First-principles data

compound, symmetry, theory, "near-Fermi-level density of states (DOS, window half-width ≈ 0.4 eV) [states/eV per atom]", spin polarization near EF [%], largest local magnetic moment (spin contribution) [μ_B], measured
Fe3O4, I41/amd, TM, 0.692, -46.65, 3.974, "Fe3O4 (Fd-3m): ordered moment = 3.7 μB (powder, for Fe, 298 K, B (octahedral) site, room temperature uncertain)"